Calculated properties

With r²SCAN, we obtain for terbium scandate (Pnma) (at 300 K) a median free path of the heat carriers of 52 nm, a median group velocity of heat-carrying phonons of 3.2 km/s and a median lifetime of heat-carrying phonons of 13 ps.